Computed values

DFT (r2SCAN) predicts that Pt2Te3 (platinum telluride) (R-3m, No. 166) has a lattice parameter a of 4.017 Å and a cell parameter along the c axis of 53.52 Å. In the lab, Pt2Te3 (R-3m) shows a = 4.003, c = 50.89 Å (rhombohedral, hexagonal axes).
MS-PBEl predicts that LiErS2 (lithium erbium sulfide) (R-3m, No. 166) has a net magnetization of 0.75 μB/atom.
sX-LDA gives the (001) surface of RbSb (P212121) (19.1 Å film) an E_vac − E_CBM of 1.59 eV.
rVV10 gives a neutral W vacancy (site 1 of 2) in W2MoVTe8 (P3m1) (36-atom cell) (remark: doubtful: the moment doesn't fit the electron count, so bands are partly filled on this k-mesh) a net μ_spin per cell of 2.749 μB and a largest atomic spin magnetic moment of 1.004 μB.
DFT (LDA) predicts that the neutral Li_i defect in MoTiTe4 (molybdenum titanium telluride) (P-6m2, No. 187) (24-site supercell) has a N(E) within ~0.4 eV of E_F of 0.412 states/eV per atom.
hybrid DFT (HSE06) predicts that the Na_Sr defect in SrHgSn intermetallic (Cmc2_1, No. 36) (1 out of 8) has a N(E) within ~0.4 eV of E_F of 0.147 states/eV per atom.
DFT (r2SCAN) predicts that the neutral O_i defect in Cs2InCrBr6 (cesium indium chromium bromide) (Fm-3m, No. 225) (30-site supercell, all Δμ = 0 relative to the elemental phases) (remark: not the ground state) has a defect formation enthalpy ΔH_f of -0.66 eV.
DFT (r2SCAN) gives the Mg_K defect in KTaO3 (potassium tantalum oxide) (Pm-3m, No. 221) (1 out of 8) (remark: doubtful: the cell's symmetry or starting geometry may have kept it from a lower structure) a substitution energy E_sub of 1.67 eV.
hybrid DFT (HSE06) predicts that Ba2Au6Ge3 (barium gold germanide) (P-62m, No. 189) (remark: doubtful: it includes the strain energy of another functional's geometry) has an E_form of -0.43 eV atom⁻¹.
DFT (r2SCAN) predicts that the (0001) facet of NbNi3 intermetallic (P6_3/mmc, No. 194) (slab thickness = 4.3 Å) has an average distance from each atom to its closest neighbor of 2.437 Å, a distance between the top and bottom atomic planes of the slab of 2.120 Å and a shortest interatomic distance of 2.437 Å.
optPBE-vdW gives the Ge_Sb defect in Al2AsSb (C2/m, No. 12) (1 out of 18) a N(E) within ~0.4 eV of E_F of 0.374 states/eV per atom.
HSE12s predicts that the (100) facet of orthorhombic VIr (slab thickness = 5.8 Å) (remark: doubtful: it includes the strain energy of another functional's geometry) has a specific surface energy of 3.54 J/m².
DFT (r2SCAN) predicts that the (010) facet of Au2ZnAl2 intermetallic (Pmmn, No. 59) (slab thickness = 4.3 Å) has a specific surface energy of 0.97 J/m².
DFT-PBEsol gives the neutral N_Al defect in Hf2AlN MAX phase (32-site supercell, all Δμ = 0 relative to the elemental phases) a defect formation enthalpy ΔH_f of 1.31 eV.
r2SCAN+SOC predicts that the (101) facet of Sr2Pd intermetallic (I4/mcm, No. 140) (slab thickness = 10.1 Å) has a work function Φ of 2.58 eV.
r2SCAN+D3(BJ) predicts that the Sb_Te defect (next to 3 Ta) in Hf2TaS4Te2 (P3m1, No. 156) (1 out of 8) has a N(E) within ~0.4 eV of E_F of 0.329 states/eV per atom.
DFT-PBEsol predicts that CaPdAgZn intermetallic (R3m, No. 160) (remark: without LO-TO splitting) has a top zone-centre optical mode of 202 cm⁻¹.
SCAN+rVV10 predicts that the (010) surface of MgHgS2 (Cm) (8.2 Å film) has an E_vac − E_CBM of 4.24 eV.
r2SCAN+D3(BJ) predicts that Ga substituting for Zn in Ca2Cu4ZnGe3 (P-4m2) (1 in 4) has a N(E) within ~0.4 eV of E_F of 0.364 states/eV per atom.
DFT-PBEsol gives the neutral V_B defect in SrYBS4 (P2_1/m, No. 11) (28-site supercell, all Δμ = 0 relative to the elemental phases) a defect formation enthalpy ΔH_f of 3.38 eV.
r2SCAN+D3(BJ) predicts that a sheet of NbMoSe2Te2 (Cm) (2 layers) has a calculated energy band gap of 0.00 eV.
r2SCAN+rVV10 gives the neutral Cr_V defect in VCrMnGe (vanadium chromium manganese germanide) (F-43m, No. 216) (32-site supercell) (remark: doubtful: the run may have ended in a false, metastable or unconverged electronic or spin state) a N(E) within ~0.4 eV of E_F of 0.556 states/eV per atom, a spin polarisation near the Fermi level of -67.15 %, a net μ_spin per cell of 19 μB and a largest atomic spin magnetic moment of 1.872 μB.
DFT (r2SCAN) gives WSnF5 (tungsten tin fluoride) (C2/c, No. 15) (remark: doubtful: the cells may differ in a second way, such as a distortion that only some of them made, so their differences needn't come from the stated change) a shortest interatomic distance of 1.948 Å.
hybrid DFT (HSE06) gives S substituting for Br (next to 2 Ca) in Rb2CaBr4 (C2/m) (1 in 20) a lattice parameter a of 14.40 Å, a unit-cell parameter b of 4.393 Å, a cell parameter along the c axis of 9.220 Å, an average distance from the dopant site to its 2 nearest neighbors of 2.837 Å and a change in cell volume per atom of 0.038 %.